Computed values

With a mean-field microkinetic model on r²SCAN+rVV10//rev-vdW-DF2 (worse than guessing on published processes), we obtain for thermal atomic layer deposition of CoSi₂ from Co(CO)₃(NO), followed by SiHCl₃ and then H₂, on the mixed Co/Si-terminated CoSi₂(110) surface (doses: 10 Pa for 2 s then 100 Pa for 10 s then 100 Pa for 10 s, with 5 s purges) (remark: this model missed its lab check; the model has no sink for the precursor's carbon, so any that stays limits growth; some by-products' volatility is assumed; saturation is unsure, as dense layers rebuild the surface; no growth of CoSi2, with solid Si3N4 favoured; that may be false, as this functional puts deposition too far uphill) a net Co growth per cycle (100 °C) of 0.00 atoms/nm² and a net Si growth per cycle (100 °C) of 0.00 atoms/nm².